Q: What does r2SCAN ΔSCF on r2SCAN+rVV10 geometries give for a C atom (bonded to 3 H and N; one of 6 alike) of intact adsorbed HfCp(NMe2)3 on pristine am-InGaZnO$_4$ surface (coverage 0.86 per nm²) (remark: its lab check passed, but had no case like this; one small patch, and a learned potential made the glass)?
A: The E$_B$(C 1s) (adsorbate-free surface E$_{vac}$ = 0, calibrated to one experimental line) is 291.02 eV.

Q: What does HSE06 ΔSCF on r2SCAN+rVV10 geometries give for a C atom (in C4H11NSi; bonded to 3 H and Si; one of 2 alike) of the adsorbed product of the step O-SiMe2(NMe2)* + H → O-SiMe2(NMeCH2)* + H2 (earlier: SiMe2(NMe2)2 binds at O-H and loses NMe2 as HNMe2) on SiO$_2$(101) (α-cristobalite, single SiOH: 4.9 nm⁻²) (coverage 0.61 per nm²) (remark: its lab check passed, but had no case like this; the product may have lower forms)?
A: The E$_B$(C 1s) (adsorbate-free surface E$_{vac}$ = 0, calibrated to one experimental line) is 289.97 eV.

Q: What does r2SCAN ΔSCF on r2SCAN+rVV10 geometries give for a C atom (in C6H6N; bonded to N and 2 C, and to Mo of the surface) of the adsorbed product of the step aniline → NHPh* + H* (aniline dissociates at a bond to H) on clean Mo(110) surface (coverage 0.89 per nm²) (remark: its lab check passed, but had no case like this; the product may have lower forms)?
A: The carbon 1s electron binding energy below the Fermi level after calibration against a single experimental peak is 285.22 eV.

Task: estimate the HSE06 ΔSCF on r2SCAN+rVV10 geometries result for a C atom (bonded to H, N and C, and to Si of the surface; one of 2 alike) of intact adsorbed pyrrole on clean (100) surface of silicon with p(2×2) ordering of buckled dimers (coverage 0.85 per nm²).
Answer: E$_B$(C 1s) (adsorbate-free surface E$_{vac}$ = 0, calibrated to one experimental line) 289.85 eV

Q: What does r2SCAN ΔSCF on r2SCAN+rVV10 geometries give for a C atom (bonded to 2 H and 2 C; 1.9 Å above the adsorbate-free surface's top heavy atom) of intact adsorbed butanal on Ru(0001) with a quarter monolayer of atomic oxygen adsorbed at hcp hollows in a (2×2) arrangement (coverage 0.99 per nm²) (remark: its lab check passed, but had no case like this)?
A: The carbon 1s electron binding energy below the Fermi level after calibration against a single experimental peak is 284.23 eV.

Q: What does HSE06 ΔSCF on r2SCAN+rVV10 geometries give for a C atom (bonded to H and 2 C; one of 5 alike) of intact adsorbed SiPh(OMe)3 on hydroxyl-covered monoclinic HfO$_2$($\bar{1}$11) with OH densities of 2.3 nm⁻² (terminal) and 2.3 nm⁻² (bridging) (coverage 0.76 per nm²) (remark: its lab check passed, but had no case like this)?
A: The E$_B$(C 1s) (adsorbate-free surface E$_{vac}$ = 0, calibrated to one experimental line) is 289.43 eV.

Q: What does PBEsol ΔSCF on r2SCAN+rVV10 geometries give for a C atom (in C2H6B; bonded to 3 H and B, and to Ir of the surface) of reacted BMe3 (split into C2H6B (on Ir) and CH3 (on Ir)) on bare Ir(111) (coverage 0.98 per nm²) (remark: its lab check passed, but had no case like this; other products may be lower)?
A: The carbon 1s electron binding energy below the Fermi level after calibration against a single experimental peak is 283.55 eV.

Task: estimate the RPBE ΔSCF on r2SCAN+rVV10 geometries result for a C atom (bonded to H and 2 N) of intact adsorbed imidazole on clean TiN(100) surface (coverage 0.86 per nm²) (remark: its lab check passed, but had no case like this; the hole is probably overscreened in this small cell).
Answer: carbon 1s electron binding energy below the Fermi level after calibration against a single experimental peak 286.59 eV

Q: What does RPBE ΔSCF on r2SCAN+rVV10 geometries give for a C atom (bonded to 2 H, C and Ga; C-C 1.52 Å, C-Ga 1.99 Å) of intact adsorbed GaEt3 on clean NiAl(110) surface (coverage 1.08 per nm²) (remark: its lab check passed, but had no case like this; at best metastable, as a reacted form is lower)?
A: The carbon 1s electron binding energy below the Fermi level after calibration against a single experimental peak is 283.57 eV.

Task: estimate the r2SCAN ΔSCF on r2SCAN+rVV10 geometries result for a C atom (bonded to 3 H and N; one of 3 alike) of intact adsorbed NMe3 on clean W(110) surface (coverage 0.88 per nm²) (remark: its lab check passed, but had no case like this).
Answer: carbon 1s electron binding energy below the Fermi level after calibration against a single experimental peak 285.68 eV

Task: estimate the HSE06 ΔSCF on r2SCAN+rVV10 geometries result for a C atom (bonded to 3 H and C) of gaseous ethyldimethylamine (NEtMe2) (isolated molecule).
Answer: E$_B$(C 1s) (E$_{vac}$ = 0, calibrated to one experimental line) 290.51 eV and ΔE$_B$(C 1s) relative to C bound to 4 H in CH$_4$(g) -0.33 eV

Q: What does r2SCAN ΔSCF on r2SCAN+rVV10 geometries give for a C atom (bonded to H, 2 C and Ir; C-C 1.44 to 1.52 Å, C-Ir 2.13 Å; one of 2 alike) of gaseous (1,3-cyclohexadiene)(methylcyclopentadienyl)iridium (Ir(MeCp)(chd)) (isolated molecule) (remark: its lab check passed, but lacked some of these elements)?
A: The E$_B$(C 1s) (E$_{vac}$ = 0, calibrated to one experimental line) is 289.46 eV, the ΔE$_B$(C 1s) relative to C bound to 4 H in CH$_4$(g) is -1.38 eV, the initial-state component of the C 1s binding energy shift with respect to C coordinated by 4 H atoms in gaseous CH$_4$ is 0.51 eV and the core-hole screening part of the C 1s CLS relative to C coordinated to 4 H in an isolated CH$_4$ molecule is -1.89 eV.

Task: estimate the PBEsol ΔSCF on r2SCAN+rVV10 geometries result for a C atom (bonded to 3 H and C) of intact adsorbed EtCOOH on a-Al$_2$O$_3$ with OH coverage of 7.2 nm⁻² (coverage 0.90 per nm²) (remark: one small patch, and a learned potential made the glass; the surface is metastable, as it has a lower form).
Answer: E$_B$(C 1s) (adsorbate-free surface E$_{vac}$ = 0, calibrated to one experimental line) 290.49 eV

Q: What does RPBE ΔSCF on r2SCAN+rVV10 geometries give for a C atom (in C8H21N2Si; bonded to 3 H and C; one of 6 alike) of reacted SiH2(NHtBu)2 (split into C8H21N2Si (on Si and Ti) and H (on Si)) on bare (001) surface of C54-TiSi$_2$ (coverage 0.64 per nm²) (remark: its lab check passed, but had no case like this; the thin slab distorts; the surface is metastable, as it has a lower form; other products may be lower; the hole is probably overscreened in this small cell)?
A: The carbon 1s electron binding energy below the Fermi level after calibration against a single experimental peak is 285.29 eV.

Q: What does RPBE ΔSCF on r2SCAN+rVV10 geometries give for a C atom (in C2H7NSi; bonded to 3 H and N; one of 2 alike) of reacted SiH3(NMe2) (split into C2H7NSi (on Al and Ru) and 2 × H (on Ru)) on bare RuAl(110) (coverage 1.00 per nm²) (remark: its lab check passed, but had no case like this; other products may be lower)?
A: The carbon 1s electron binding energy below the Fermi level after calibration against a single experimental peak is 285.29 eV.

Q: What does HSE06 ΔSCF on r2SCAN+rVV10 geometries give for a C atom (bonded to H and 2 C; C-C 1.38 to 1.41 Å; the lower in binding energy of 2 such) of gaseous benzotriazole (isolated molecule)?
A: The E$_B$(C 1s) (E$_{vac}$ = 0, calibrated to one experimental line) is 290.52 eV and the ΔE$_B$(C 1s) relative to C bound to 4 H in CH$_4$(g) is -0.32 eV.